First-principles data

We ran r2SCAN meta-GGA on Ir migration by the vacancy mechanism in MoP (space group P-6m2) (on Mo's site, paired with a vacancy of Mo) (remark: a structure wasn't relaxed in its final electronic state) and found that its QTAIM charge of Ir in the ground-state configuration is -0.26 e, its magnetic moment of the iridium atom in the minimum-energy configuration is 0 μB, its relaxation volume Ω_rel of the lowest-energy state is -3.3 Å^3, its minimum Ir-P distance in the ground state is 2.48 Å and its minimum Ir-Mo distance in the ground state is 3.13 Å.

We ran r2SCAN+rVV10 on CF2 adsorbed on Co(0001) precovered with 1 ML H in fcc hollows (coverage 1.19 per nm², intact) (remark: at best metastable, as a reacted form is lower in r2SCAN+rVV10) and found that its Bader net charge on the adsorbed molecule or its fragments is -0.41 e, its adsorption-induced work function change is 0.29 eV and its adsorbate magnetic moment, Hirshfeld spin analysis, magnitude is 0.14 μB.

We ran r2SCAN meta-GGA on a Zn atom (bonded to 4 O; 2.15 Å from the defect) at an O vacancy (charge +2; the missing O was bonded to 5 Zn; nearest metals Zn at 2.0 Å, Zn at 2.1 Å, Zn at 2.1 Å, Zn at 2.5 Å and Zn at 2.5 Å) in amorphous In-Zn oxide (In:Zn = 1:2) (remark: not checked against measurements; a learned potential made the glass; includes a lasting rearrangement of the glass; without the cell's charged background, about 0.2 eV higher per unit of positive charge; with the core hole its sign may differ) and found that its initial-state zinc 1s core-electron binding energy minus its mean value in the film without defects is 0.07 eV and its defect-induced initial-state shift in the Zn 1s binding energy of the same atom is -0.04 eV.

We ran binary-encounter-Bethe (BEB) theory on Hartree-Fock orbitals with an ωB97M-V threshold on gaseous MnMe(CO)4 (name: tetracarbonyl(methyl)manganese) (remark: not checked against measurements) and found that its electron-impact total ionization cross section (TICS) at 10 eV is 0.167 Å².